DFT results

1. Si(110), with one H on each top Si atom, after replacing 7.2 H per nm² by Cl, removal of one surface atom as SiCl(g), 1.25 nm² cell: rev-vdW-DF2//r2SCAN+rVV10 (remark: not checked against measurements; an upper bound) removal energy (at the easiest site found, with any ligands taken from the surface) 4.70 eV
2. gallium phosphide, Cu-on-Ga substitution: DD-RSH-CAM (remark: may be too deep; less sure for a partly filled d or f shell; this method missed its lab check) transition level above valence band (0/-1) 0.34 eV, transition level below conduction band (0/-1) 1.97 eV, transition level above valence band (-1/-2) 1.26 eV, transition level below conduction band (-1/-2) 1.06 eV; vs experiment: GaP (F-43m): defect level above the valence band = 0.68 eV (for Cu, acceptor)
3. Sn_Ga with added H near the a-Al2O3/a-InGa3Zn2O8 interface, 2.2 Å deep in a-InGa3Zn2O8, measured from interface 1: HSE06 hybrid DFT (remark: one site in one model; shallow levels aren't counted) stable charge across the gap of amorphous InGa3Zn2O8 2 e
4. quartz (silica) (space group P3221, no. 154), Ge–O complex (Ge_{Si}–O_{i}), charge state +2, total spin 1, approximate point group C1: DD-PBE0 on HSE06 geometries net spin on all the Ge atoms 0.00 electrons, net spin on all the O atoms 1.98 electrons, net spin on all the Si atoms 0.02 electrons
5. clean (0001) facet of Co, reaction [C2H3O2]* + Hf(NMe2)4 → NMe2* + [C2H3O2]Hf(NMe2)3* (Hf(NMe2)4 = tetrakis(dimethylamido)hafnium) at a full inhibitor layer of acetic acid (bound by AcOH → C2H3O2* + ½ H2; 6.8 per nm²), supercell area 1.47 nm², p_gas = 10 Pa: transition-state theory on rev-vdW-DF2//r2SCAN+rVV10 (remark: not checked against measurements; from a constrained structure, not a true saddle; the final products' energy is unknown; with estimated vibrations) log10 of the net rate per site in s⁻¹, ignoring competing reactions (150 °C) -39.0, log10 of the net rate per site in s⁻¹, ignoring competing reactions (250 °C) -32.6, log10 of the net rate per site in s⁻¹, ignoring competing reactions (350 °C) -28.2
6. niobium phosphide (space group I41md, no. 109), glide by [010] on the (001) slip plane, slip between atomic layers separated by 1.91 Å: r2SCAN meta-GGA (remark: not checked against measurements) unstable stacking fault energy (relaxed only along the normal) 2255 mJ/m², fraction of the slip at the energy's maximum (relaxed only along the normal) 0.5, greatest restoring stress (relaxed only along the normal) 22.02 GPa
7. single Cs atom on free-standing graphene with a C monovacancy: HSE06+rVV10 on r2SCAN+rVV10 geometries (remark: the same calculation in r2SCAN+rVV10 missed its lab check) binding energy (at its deepest site, against the free atom, positive if bound) 2.82 eV, energy relative to the free atom (at the transition state for passing through) 8.31 eV, energy relative to an adatom on the pristine sheet (at its deepest site) -1.17 eV, energy relative to an adatom on the pristine sheet (at the transition state for passing through) 9.96 eV
8. the gas-phase ligand exchange Ni(CH2CHCH2)Cp + Al(CH3)2Cl → NiCpCl + Al(CH2CHCH2)(CH3)2: PW6B95-D3(BJ)//ωB97X-D3(BJ) (remark: not checked against measurements) reaction enthalpy at 298 K 77.6 kJ/mol
9. diamond-cubic Ge (space group Fd-3m): r2SCAN + Boltzmann transport (3- and 4-phonon scattering) (remark: only informally compared with measurements) lattice thermal conductivity at 300 K (isotopically pure) 68.2 W/(m K)
10. CH3CCHCCH2* → CH2CCHCCH2* + H* on Al/Rh-terminated RhAl(110): harmonic transition-state theory on optB88-vdW//rev-vdW-DF2 (remark: the same calculation in rev-vdW-DF2 missed its lab check on barriers) log10 of the forward rate constant in s⁻¹ (200 °C) 8.8, log10 of the forward rate constant in s⁻¹ (300 °C) 9.5, log10 of the forward rate constant in s⁻¹ (400 °C) 10.0, log10 of the backward rate constant in s⁻¹ (300 °C, per site at unit coverages) 8.2
11. Ir(111), with a quarter layer of O in fcc hollows (2×2), O atom (bonded to O, and to Ir of the surface) of intact adsorbed O3, coverage 0.98 per nm²: RPBE ΔSCF on r2SCAN+rVV10 geometries (remark: not checked against measurements; at best metastable, as a reacted form is lower) core-level O 1s binding-energy shift (relative to O bonded to O in gaseous O3, after adding the adsorbate-free surface's work function) -5.35 eV
12. Al7BN8 (space group Cm, no. 8), Ru-on-B substitution, atomically ordered alloy: HSE06 hybrid DFT zero phonon line (hole capture at charge -1) 2.80 eV, relaxation energy (hole capture at charge -1) 0.74 eV, mean phonon energy (hole capture at charge -1) 78 meV, lower bound on the Huang Rhys factor (hole capture at charge -1) 9.6, classical barrier to nonradiative capture (hole capture at charge -1) 1.43 eV, emission peak if radiative (hole capture at charge -1) 2.06 eV
13. adsorbate-free Ge(001)-(2×1), reaction N (adatom) + Ge (top layer) → N (top layer) + Ge (adatom) (an adatom's exchange into the top layer), 2.56 nm² surface cell: rev-vdW-DF2//r2SCAN+rVV10 (remark: not checked against measurements; its electronic state is in doubt) activation barrier (from an intermediate) 0.16 eV, reverse barrier (from an intermediate) 0.44 eV, overall barrier (largest rise from any state to a later one) 0.37 eV
14. CH2CC adsorbed on the Si-terminated NiSi2(111) surface: rev-vdW-DF2 net Bader charge on the adsorbate -1.32 e, work function change on adsorption (one adsorbate per 1.15 nm²) -0.01 eV, highest harmonic wavenumber of the adsorbate 2994 cm-1
15. amorphous SiC:H dielectric whose H atomic fraction is 42% (represented by Si40C44H60), reaction Si-Si + H2 → Si-H + H-Si of one molecule with one Si-Si bond, minimum from a search over such bonds: r2SCAN on r2SCAN+rVV10 geometries (remark: barely checked against measurements; the glass is a bond-switching model; probably about 0.2 eV too low, to judge by coupled cluster on molecules) transition-state energy (relative to the free gas and the empty glass) 1.65 eV
16. a 6-layer stack of InSe in AbbA BccB CaaC AbbA BccB CaaC stacking, sites lettered from the bottom, anions in capitals: r2SCAN+rVV10 spacing between the facing atomic planes of layers 1 and 2 (from the bottom) 3.121 Å, spacing between the facing atomic planes of layers 2 and 3 (from the bottom) 3.117 Å, spacing between the facing atomic planes of layers 3 and 4 (from the bottom) 3.117 Å, spacing between the facing atomic planes of layers 4 and 5 (from the bottom) 3.118 Å, spacing between the facing atomic planes of layers 5 and 6 (from the bottom) 3.121 Å